Calculated properties

orthorhombic GaIn3F6 in Fmmm was studied in r2SCAN, where its electron occupation of the 5s subshell per indium atom equals 1.7, its VBM-referenced center of mass of the occupied In 5s partial DOS equals -2.02 eV, its electron occupation of the 5p subshell per indium atom equals 0.5, its VBM-referenced center of mass of the occupied In 5p partial DOS equals -3.88 eV, its electron occupation of the 4s subshell per gallium atom equals 0.4 and its VBM-referenced center of mass of the occupied Ga 4s partial DOS equals -7.58 eV.